Simulation summary

With r2SCAN+U, we obtain for Mg3WO6 in Pc an atomic volume of 10.2 A^3/atom.